{"compound": "magnesia", "system": "point defect Y_Mg, in its lowest form at each charge", "method": "DD-r2SCAN", "remark": "not checked against measurements", "relaxation volume for q = +1, EF at the VBM [Å³]": 12.7, "relaxation volume for q = +1, EF at the CBM [Å³]": 23.1, "biaxial strain coefficient of the formation energy ((001) plane, tensile strain positive) in charge state +1, Fermi energy at the valence-band maximum [meV/%]": -201, "dE^f/dε under [110] uniaxial tension, charge state +1, EF = EV [meV/%]": -94}
{"compound": "diamond cubic Si", "space_group": "Fd-3m", "system": "interstitial Al, in the lowest form on its migration path", "method": "r²SCAN", "remark": "a rival form or path lies close; this method missed its lab check", "relaxation volume for q = +1, EF at the VBM [Å³]": 11.9, "relaxation volume for q = +1, EF at the CBM [Å³]": 9.1}
{"compound": "alpha-quartz silicon dioxide", "space_group": "P3221", "system": "point defect Ge_i, in the lowest form on its migration path", "method": "r²SCAN", "remark": "not checked against measurements", "relaxation volume for q = +2, EF at the VBM [Å³]": 15.3, "relaxation volume for q = +2, EF at the CBM [Å³]": 45.2}
{"compound": "dinickel silicide", "space_group": "Pnma", "system": "off-center H_Ni, the 4c Ni site whose nearest neighbor is Si at 2.29 Å", "method": "r²SCAN", "relaxation volume in a 192-site supercell [Å³]": -1.9, "separation between the defect atom and its nearest Ni neighbour [Å]": 1.60, "distance of the H defect atom from the centre of its site [Å]": 1.25, "Bader net charge of the hydrogen atom forming the defect [e]": -0.29}
{"compound": "monoclinic zirconium oxide", "space_group": "P21/c", "system": "point defect Ti_i, in the lowest form on its migration path", "method": "HSE06", "remark": "a rival form or path lies close; not checked against measurements", "relaxation volume for q = +4, EF at the VBM [Å³]": 14.3, "relaxation volume for q = +4, EF at the CBM [Å³]": 12.0}
{"compound": "aluminum nitride", "system": "point defect Ca_Al, in its lowest form at each charge", "method": "r²SCAN", "remark": "not checked against measurements", "relaxation volume for q = +1, EF at the VBM [Å³]": 12.4, "relaxation volume for q = +1, EF at the CBM [Å³]": 19.1, "biaxial strain coefficient of the formation energy ((001) plane, tensile strain positive) in charge state +1, Fermi energy at the valence-band maximum [meV/%]": -172, "dE^f/dε under [100] uniaxial tension, charge state +1, EF = EV [meV/%]": -62}
{"compound": "copper", "space_group": "Fm-3m", "system": "point defect W_Cu", "method": "r²SCAN", "relaxation volume in a 216-site supercell [Å³]": 5.9, "separation between the defect atom and its nearest Cu neighbour [Å]": 2.57, "Bader net charge of the tungsten atom forming the defect [e]": 0.57}
{"compound": "corundum (aluminium oxide)", "system": "point defect Rh_Al, in its lowest form at each charge", "method": "r²SCAN", "remark": "not checked against measurements", "relaxation volume for q = -1, EF at the VBM [Å³]": 9.6, "relaxation volume for q = -1, EF at the CBM [Å³]": 1.6}
{"compound": "beta-silicon nitride", "space_group": "P63/m", "system": "point defect Ag_i, in its lowest form at each charge", "method": "r²SCAN", "remark": "not checked against measurements", "relaxation volume for q = -1, EF at the VBM [Å³]": 5.5, "relaxation volume for q = -1, EF at the CBM [Å³]": 3.2, "biaxial strain coefficient of the formation energy ((001) plane, tensile strain positive) in charge state -1, Fermi energy at the valence-band maximum [meV/%]": -153, "minimum ∂E_form/∂ε over orientations, uniaxial tension along [100] with lateral relaxation, charge state -1, Fermi level at Ev [meV/%]": -95, "max. dE_f/dε over orientations (uniaxial stress ∥ [100], tensile ε > 0, q = -1, EF = E_VBM) [meV/%]": -14}
{"compound": "theta-copper dialuminide", "system": "point defect Ag_Al", "method": "RPBE", "remark": "not checked against measurements", "relaxation volume ΔV_rel [Å³]": 2.4, "formation energy sensitivity to equibiaxial tensile strain in the (001) plane, ∂E_form/∂ε [meV/%]": -52, "strain derivative of the defect formation energy under uniaxial tension along [100] [meV/%]": -17}
{"compound": "CuAu-I ordered InGaAs2", "system": "point defect Zn_i, an ordered alloy, in the lowest form on its migration path", "method": "HSE06", "remark": "a rival form or path lies close; not checked against measurements", "relaxation volume for q = +2, EF at the VBM [Å³]": 20.0, "relaxation volume for q = +2, EF at the CBM [Å³]": 53.3}
{"compound": "C54 titanium disilicide", "system": "point defect Ag_Ti", "method": "PBEsol", "remark": "not checked against measurements", "relaxation volume ΔV_rel [Å³]": 3.6, "formation energy sensitivity to equibiaxial tensile strain in the (001) plane, ∂E_form/∂ε [meV/%]": -38, "strain derivative of the defect formation energy under uniaxial tension along [100] [meV/%]": 7}
{"compound": "RhAl", "space_group": "Pm-3m", "system": "Si on Al's site", "method": "r²SCAN", "relaxation volume in a 216-site supercell [Å³]": -1.2, "separation between the defect atom and its nearest Rh neighbour [Å]": 2.53, "Bader net charge of the silicon atom forming the defect [e]": 0.71}
{"compound": "Al3Hf", "space_group": "I4/mmm", "system": "Hf on Al's site, the 2b Al site, D022 structure", "method": "r²SCAN", "relaxation volume in a 256-site supercell [Å³]": 8.1, "separation between the defect atom and its nearest Hf neighbour [Å]": 2.89, "Bader net charge of the hafnium atom forming the defect [e]": 0.52}
{"compound": "Re2Al", "space_group": "I4/mmm", "system": "point defect Al_i, Al-Re dumbbell on Re's site, lowest such form found", "method": "r²SCAN", "relaxation volume in a 96-site supercell [Å³]": 19.2, "Q_Bader(Al_i) [e]": 1.90}
{"compound": "zinc-blende AlAs", "space_group": "F-43m", "system": "C on As's site, in its lowest form at each charge", "method": "DD-r2SCAN", "remark": "not checked against measurements", "relaxation volume for q = -1, EF at the VBM [Å³]": -28.4, "relaxation volume for q = -1, EF at the CBM [Å³]": -25.5, "biaxial strain coefficient of the formation energy ((001) plane, tensile strain positive) in charge state -1, Fermi energy at the valence-band maximum [meV/%]": 145, "dE^f/dε under [110] uniaxial tension, charge state -1, EF = EV [meV/%]": 71}
{"compound": "4H-silicon carbide", "system": "B_C-V_C pair, in its lowest form at each charge", "method": "DD-r2SCAN", "remark": "not checked against measurements", "relaxation volume in charge state 0 [Å³]": 3.5, "rate of change of formation energy with (001) in-plane biaxial tensile strain at charge 0 [meV/%]": -56, "strain derivative of the defect formation energy for uniaxial stress along [100] (tensile strain positive), charge state 0, minimum over defect orientations [meV/%]": -64, "strain derivative of the defect formation energy for uniaxial stress along [100] (tensile strain positive), charge state 0, maximum over defect orientations [meV/%]": 53}
{"compound": "B20 cobalt monosilicide", "system": "point defect B_Si", "method": "r²SCAN", "remark": "not checked against measurements", "relaxation volume ΔV_rel [Å³]": -3.3, "local magnetic moment on the solute atom [Bohr magnetons]": 0.0, "defect-induced magnetic moment change ΔM [Bohr magnetons]": 1.8, "formation energy sensitivity to equibiaxial tensile strain in the (001) plane, ∂E_form/∂ε [meV/%]": 64, "strain derivative of the defect formation energy under uniaxial tension along [100] [meV/%]": 23}
{"compound": "bcc iron", "system": "point defect Al_Fe", "method": "RPBE", "remark": "this method missed its lab check", "relaxation volume ΔV_rel [Å³]": 4.1, "formation energy sensitivity to equibiaxial tensile strain in the (110) plane, ∂E_form/∂ε [meV/%]": -50, "strain derivative of the defect formation energy under uniaxial tension along [100] [meV/%]": -13}
{"compound": "germanium", "system": "Se_Ge-V_Ge pair, in the lowest form on its migration path", "method": "r²SCAN", "remark": "this method missed its lab check", "relaxation volume for q = -2, EF at the VBM [Å³]": -11.0, "relaxation volume for q = -2, EF at the CBM [Å³]": -25.9}
{"compound": "rock salt zirconium mononitride", "system": "point defect Ir_Zr", "method": "PBEsol", "remark": "not checked against measurements", "relaxation volume ΔV_rel [Å³]": -3.0, "formation energy sensitivity to equibiaxial tensile strain in the (001) plane, ∂E_form/∂ε [meV/%]": 82, "strain derivative of the defect formation energy under uniaxial tension along [100] [meV/%]": 34}
{"compound": "L12 Al3Sc", "space_group": "Pm-3m", "system": "Ga on Al's site", "method": "r²SCAN", "remark": "not checked against measurements", "relaxation volume ΔV_rel [Å³]": -0.8, "minimum dE_f/dε over defect orientations for biaxial tensile strain in the (001) plane [meV/%]": 7, "(dE_f/dε_∥)_max over orientations, (001) biaxial strain, tension positive [meV/%]": 10, "dE_f/dε for uniaxial stress ∥ [100] (ε > 0 in tension, min. over orientations) [meV/%]": 2, "maximum ∂E_form/∂ε over orientations, uniaxial tension along [100] with lateral relaxation [meV/%]": 4}
{"compound": "gallium(III) nitride", "system": "point defect Be_Ga, in its lowest form at each charge", "method": "r²SCAN", "remark": "not checked against measurements", "relaxation volume in charge state 0 [Å³]": -4.1, "rate of change of formation energy with (001) in-plane biaxial tensile strain at charge 0 [meV/%]": 102, "dE_f/dε (uniaxial stress ∥ [100], tensile ε > 0, q = 0) [meV/%]": 35}
{"compound": "W", "space_group": "Pm-3n", "system": "interstitial O, most stable site, O next to 5 W", "method": "r²SCAN", "remark": "rough, from a coarse k-mesh", "relaxation volume ΔV_rel [Å³]": 6.8}
{"compound": "indium(III) phosphide", "system": "point defect Si_P, in its lowest form at each charge", "method": "DD-r2SCAN", "relaxation volume for q = -1, EF at the VBM [Å³]": 4.5, "relaxation volume for q = -1, EF at the CBM [Å³]": -9.5, "biaxial strain coefficient of the formation energy ((001) plane, tensile strain positive) in charge state -1, Fermi energy at the valence-band maximum [meV/%]": -18, "dE^f/dε under [110] uniaxial tension, charge state -1, EF = EV [meV/%]": -9}
{"compound": "B1 tantalum monocarbide", "system": "point defect Zr_Ta", "method": "RPBE", "remark": "not checked against measurements", "relaxation volume ΔV_rel [Å³]": 3.1, "formation energy sensitivity to equibiaxial tensile strain in the (001) plane, ∂E_form/∂ε [meV/%]": -98, "strain derivative of the defect formation energy under uniaxial tension along [100] [meV/%]": -42}
{"compound": "TiSi", "space_group": "Pnma", "system": "interstitial N, most stable site, N next to 4 Ti and 2 Si", "method": "r²SCAN", "remark": "rough, from a coarse k-mesh", "relaxation volume ΔV_rel [Å³]": 5.6}
{"compound": "Al2Ca", "space_group": "Fd-3m", "system": "off-center C_Al", "method": "r²SCAN", "relaxation volume in a 192-site supercell [Å³]": -3.7, "separation between the defect atom and its nearest Al neighbour [Å]": 2.02, "distance of the C defect atom from the centre of its site [Å]": 1.20, "Bader net charge of the carbon atom forming the defect [e]": -2.90}
{"compound": "hafnium mononitride", "space_group": "Fm-3m", "system": "Hf vacancy diffusion, self-diffusion", "method": "r²SCAN", "defect-induced volume change upon relaxation, lowest-energy state [Å³]": -2.9, "transition-state relaxation volume [Å³]": 4.7}
{"compound": "bixbyite indium sesquioxide", "space_group": "Ia-3", "system": "point defect Pd_In, in its lowest form at each charge", "method": "DD-r2SCAN", "remark": "not checked against measurements", "relaxation volume in charge state 0 [Å³]": -3.5}
{"compound": "cubic yttrium(III) oxide", "space_group": "Ia-3", "system": "Si_Y-V_O pair, in its lowest form at each charge", "method": "r²SCAN", "remark": "not checked against measurements", "relaxation volume for q = +3, EF at the VBM [Å³]": -9.3, "relaxation volume for q = +3, EF at the CBM [Å³]": 3.8, "minimum dE_f/dε over defect orientations for biaxial tensile strain in the (001) plane, q = +3, EF at the VBM [meV/%]": 72, "upper bound over defect orientations of the formation energy change per unit tensile biaxial strain in the (001) plane, charge +3, Fermi level at VBM [meV/%]": 96, "minimum ∂E_form/∂ε over orientations, uniaxial tension along [110] with lateral relaxation, charge state +3, Fermi level at Ev [meV/%]": -21, "max. dE_f/dε over orientations (uniaxial stress ∥ [110], tensile ε > 0, q = +3, EF = E_VBM) [meV/%]": 99}
{"compound": "ruthenium metal", "system": "Al_Ru-V_Ru pair, in the lowest form on its migration path", "method": "PBEsol", "remark": "a rival form or path lies close; this method missed its lab check", "relaxation volume ΔV_rel [Å³]": -3.2}